DFT results

r2SCAN ΔSCF predicts that an O atom (neighbours Ga at 1.80 Å (which has 4 O), Zn at 1.86 Å (4 O), Zn at 1.94 Å (4 O); 2.52 Å from the defect) at an O vacancy (charge +2; the missing O was bonded to 1 In, 1 Ga and 1 Zn; nearest metals In at 1.7 Å, Zn at 2.1 Å, Zn at 3.0 Å, Ga at 3.1 Å and Ga at 3.4 Å) in InGaZnO4 in the amorphous phase (remark: not checked against measurements; a learned potential made the glass; includes a lasting rearrangement of the glass; without the cell's charged background, about 0.2 eV higher per unit of positive charge) has an O 1s core-level binding energy shift relative to the O average in the defect-free film of -0.04 eV.
PBEsol ΔSCF on r2SCAN geometries gives substitutional Te on the O site in α-aluminum oxide (charge 0, atom: O with 4 Al at 1.74 to 2.07 Å, 3.9 Å from the defect) (remark: such values missed their lab check) an EB(O 1s) − EB(O 1s, perfect crystal) of 0.52 eV.
HSE06 ΔSCF on r2SCAN geometries predicts that a random atom in amorphous In-Ga-Zn oxide (In:Ga:Zn = 1:2:1) (defect-free) (remark: not checked against measurements; a learned potential made the glass) has an Eb(O 1s, highest of 32 sites) − Eb(O 1s, defect-free film mean) of 0.96 eV, an O 1s binding energy shift scatter (1σ, 32 sites) of 0.45 eV, an average O 1s binding energy of the 3 sites bonded to 2 Ga and 1 Zn minus the average for O in the defect-free film of 0.02 eV, an average O 1s binding energy of the 4 sites bonded to 2 In and 1 Ga minus the average for O in the defect-free film of -0.31 eV, an O 1s core-level shift (CLS) averaged over the 4 sites with 2 In, 1 Ga and 1 Zn as bonded neighbours, referenced to the mean O binding energy in the defect-free film of -0.02 eV and an average O 1s binding energy of the 5 sites bonded to 1 In and 2 Ga minus the average for O in the defect-free film of 0.30 eV.
PBEsol ΔSCF on r2SCAN geometries predicts that an O atom (bonded to 3 Hf at 2.03 to 2.16 Å; 2.2 Å from the defect's centre; 4.1 Å into the amorphous HfO2 from the electrode's outer plane) at an O vacancy (4.2 Å into the amorphous HfO2 from the electrode's outer plane) in a stack of TiN(001)/a-HfO2/TiN(001) MIM structure with 5.2 added oxygen atoms per nm² (remark: atoms' shifts narrowly missed their lab check; one small model of the interface; the stack has a lower, rebuilt form; includes a wider rearrangement of the stack; the shift's zero is unsure by a few tenths of an eV) has an O 1s XPS peak shift toward higher binding energy relative to the mean line of defect-free a-HfO2 at 3–5.5 Å from the metal of 0.45 eV, an initial-state binding-energy shift ΔE_init of O 1s w.r.t. the site average in pristine a-HfO2 at a distance of 3 to 5.5 Å from the metal of 0.43 eV and a final-state component of the O 1s CLS vs. the mean line in defect-free a-HfO2 at 3–5.5 Å from the metal of 0.02 eV.
LAK ΔSCF on r2SCAN geometries predicts that an O atom (neighbours Ga at 1.82 Å (which has 5 O), Ga at 2.05 Å (4 O), In at 2.21 Å (4 O); 2.05 Å from the defect) at an O vacancy holding one H (charge -1; as H on metal; the missing O was bonded to 3 Ga; nearest metals Ga at 1.8 Å, Ga at 2.0 Å, Ga at 2.3 Å, In at 2.8 Å and Ga at 2.9 Å) in In-Ga-Zn oxide (amorphous, 1:4:1 metal atomic ratio) (remark: not checked against measurements; a learned potential made the glass; metals trap two of the electrons, and in HSE06 such forms are almost never as stable as charge +1; includes a lasting rearrangement of the glass; without the cell's charged background, about 0.2 eV higher per unit of positive charge) has an O 1s core-level binding energy shift relative to the O average in the defect-free film of -0.17 eV.
HSE06 ΔSCF gives an O atom (bonded to 1 Ga at 1.75 Å, 1 Zn at 2.00 Å and 1 In at 2.08 Å; 3.0 Å from the defect's centre; 1.8 Å into the amorphous InGa3Zn2O8 from the interface) at an O vacancy with added F (charge +1; 0.8 Å into the amorphous InGa3Zn2O8 from the interface) in a stack of all-amorphous HfO2-on-InGa3Zn2O8 stack (remark: atoms' shifts narrowly missed their lab check; one small model of the interface; includes a wider rearrangement of the stack) an O 1s core-level shift with respect to the mean binding energy in the interior of a-InGa3Zn2O8 without the defect of -0.09 eV.
HSE06 ΔSCF predicts that an O atom (bonded to 1 Ga at 1.82 Å, 1 Al at 1.82 Å and 1 In at 2.15 Å; 2.6 Å from the defect's centre; 0.2 Å into the amorphous Al2O3 from the interface) at an O vacancy with added N (charge -1; 2.6 Å into the amorphous Al2O3 from the interface) in a stack of all-amorphous Al2O3-on-InGaZnO4 stack (remark: atoms' shifts narrowly missed their lab check; one small model of the interface; includes a wider rearrangement of the stack; the band offset between the layers probably has the wrong sign) has an O 1s core-level shift with respect to the mean binding energy in the interior of a-InGaZnO4 without the defect of 0.22 eV.
HSE06 ΔSCF on r2SCAN geometries predicts that La on Sr's site in tetragonal SrTiO3 in I4/mcm (charge +1, atom: O with 2 Ti at 1.96 to 1.99 Å, 1 La at 2.58 Å and 3 Sr at 2.73 to 2.97 Å, 2.6 Å from the defect) (remark: such values missed their lab check) has a ΔEB(O 1s) relative to the same site in the perfect lattice of 0.06 eV and an O 1s binding energy minus its site-averaged value in the defect-free lattice of 0.05 eV.